Simulation summary

RuNiGa2 in P4/mmm by PET-OMat-S (machine-learned potential) → bulk modulus 165 GPa
Ba2Zr7O16 in R-3 by DFT-PBEsol → density 5.955 g/cc, average nearest-neighbour interatomic distance 2.136 angstrom, cell length a 6.455 angstrom, unit-cell parameter c 27.10 angstrom, mean Ba-site bond distance (CN = 8) 2.684 angstrom
NiSi in P63/mmc, initial structure: NiAs type by vdW-DF2 → near-Fermi-level density of states (DOS, window half-width ≈ 0.2 eV) 0.511 states/eV per atom, total energy with respect to the P213 structure -105.0 meV per atom
Bi2Te2Se in R-3m by LDA (VWN) → calculated energy band gap 0.0 eV; vs experimental value: band gap = 0.3 eV (n-type)
InGaAsBi in R3m by r2SCAN+SOC → elastic stiffness c44 20.82 GPa, Poisson's ratio (Voigt–Reuss–Hill average) 0.282, polycrystalline longitudinal sound velocity 3.500 km/s, polycrystalline transverse sound velocity 1.927 km/s, Debye characteristic temperature from elastic data 205.2 K
ordered Ga1.5Al0.5O3 in R3, (0001) biaxial strain, ε = +1.5% by DFT-PBE → electron effective mass m* 0.25 m0
SrPd2AsP in I4mm by DFT-r2SCAN → enthalpy of formation -0.9 eV/atom
Sb2Co2Al2O9 in Pbam by PBE+U → magnetic moment per atom 0.0 μ_B/atom
ZrZnP in P-62m by revTPSS → near-Fermi-level density of states (DOS, window half-width ≈ 0.2 eV) 0.568 states/eV per atom
CrSb in P63/mmc, pressure: 7.5 GPa by TPSS → magnetic moment per atom 1.2 μ_B/atom
NiAs2 in Fm-3m, +1.5% [110] uniaxial strain, lateral dimensions fixed by MACE-MPA-0 (machine-learned potential) (remark: without LO-TO splitting) → highest phonon wavenumber at q = 0 (without LO–TO splitting) 136 cm^-1
AsAlN2 in P3m1 by PET-OMat-S (machine-learned potential) → elastic stiffness c11 262.4 GPa, elastic stiffness c12 136.5 GPa, elastic stiffness c13 23.83 GPa, elastic stiffness c33 73.76 GPa, elastic stiffness c44 -7.84 GPa
HfTiN in Cmmm, uniaxially strained by -0.5% along [100] by DFT-PBEsol → cell volume per atom 13 Å³ per atom
BeS2 in Cccm, (001) biaxial strain, ε = +3% by DFT-PBEsol (remark: doubtful) → static k value 8
ZnMg2SnO5 in P3m1 by rev-vdW-DF2 → calculated energy band gap 0.9 eV
Cu4In3AlO8 in P2/m, at 4 GPa by DFT-r2SCAN → cell length a 5.499 angstrom, cell length b 3.142 angstrom, unit-cell parameter c 11.63 angstrom, density 6.296 g/cc, average nearest-neighbour interatomic distance 1.894 angstrom, min. O–1NN distance 1.828 angstrom